Simulation summary

rubidium hydrogen sulfide in Cmcm, orthorhombic, relaxed at 3 GPa from an Ama2 cell / BEEF-vdW / H − H(Cmcm): 0.000 meV/atom
Ti6ZnAs2 in P-62m / r²SCAN+SOC / volume per atom: 16.0 Å³ per atom
In<sub>2</sub>ScYN<sub>4</sub> in C2/m, monoclinic / SOGGA / computed E<sub>g</sub>: 1.78 eV
InAg<sub>2</sub> in R3m, rhombohedral / DFT (r2SCAN) / average DOS within approximately ±0.2 eV of the Fermi level: 0.324 states/eV per atom / intraband plasma frequency ω<sub>p</sub> (isotropic average): 8.136 eV / ħω_p,ab: 8.066 eV / ħω_p,c: 8.276 eV / (ρλ)_avg over directions: 9.952 10⁻¹⁶ Ω m² / in-plane ρλ product: 9.803 10⁻¹⁶ Ω m²
Si<sub>2</sub>SO<sub>3</sub> in C2, monoclinic / PET-OMAD-S (machine-learned potential) / volume per atom: 16.7 Å³ per atom
Si<sub>3</sub>C<sub>2</sub>Ge in I-4m2, tetragonal, (100) plane strained biaxially by +3% / DFT (r2SCAN) / average DOS within approximately ±0.2 eV of the Fermi level: 0.131 states/eV per atom / intraband plasma frequency ω<sub>p</sub> (isotropic average): 4.197 eV / (ρλ)_avg over directions: 26.62 10⁻¹⁶ Ω m² / average in-plane normal stress (+ tensile, − compressive): 6.490 GPa
Ni<sub>4</sub>Nb in I4/m, tetragonal / SCAN+rVV10 / volume per atom: 11.6 Å³ per atom
cubic barium plumbate in Pm-3m, cubic / DFT (r2SCAN) / cell parameter a: 4.291 angstrom / density: 8.248 g/cm^3 / average distance from each atom to its closest neighbor: 2.323 angstrom / mean nearest-neighbour (NN) distance of lead for a coordination number of 6: 2.146 angstrom [experiment: a = 4.273 Å (cubic perovskite), density 8.3 g/cm³ (perovskite)]
In<sub>2</sub>Ga<sub>2</sub>Te<sub>5</sub>Se in Cm, monoclinic / B3PW91 / computed E<sub>g</sub>: 1.24 eV
RuV<sub>5</sub> in Cmmm, orthorhombic / MACE-MPA-0 (machine-learned potential) / lowest optical-branch frequency at the BZ center (negative for an imaginary mode): 186.2 cm⁻¹
titanic chloride in I-42m, tetragonal / PET-OMAD-S+D3(BJ) (machine-learned potential) (remark: without LO-TO splitting) / top zone-centre optical mode: 481 cm⁻¹
SnAg<sub>5</sub> in P-62m, hexagonal, (0001) plane strained biaxially by +2% / DFT (r2SCAN) / (0001) out-of-plane strain: -1.646 %
Ba<sub>2</sub>Sb in Fm-3m, cubic / HISS+SOC / average DOS within approximately ±0.2 eV of the Fermi level: 0.524 states/eV per atom / mean carrier speed at the Fermi energy: 4.730 10⁵ m/s / shear modulus (VRH average): 11.43 GPa / VRH-averaged elastic modulus E: 29.90 GPa / elastic stiffness c11: 50.11 GPa / elastic stiffness c12: 13.86 GPa
Ga<sub>3</sub>PtY<sub>2</sub> in Cm, monoclinic / PET-OMAD-S (machine-learned potential) / lowest optical-branch frequency at the BZ center (negative for an imaginary mode): 71.86 cm⁻¹
SrHg3F8 in Pm-3m / DFT (r2SCAN) (remark: doubtful) / directionally averaged hole effective mass (harmonic mean): 4.910 m_0
InB<sub>3</sub>As<sub>2</sub>Sb<sub>2</sub> in C2, monoclinic / DFT (PBEsol) / bulk elastic modulus: 92 GPa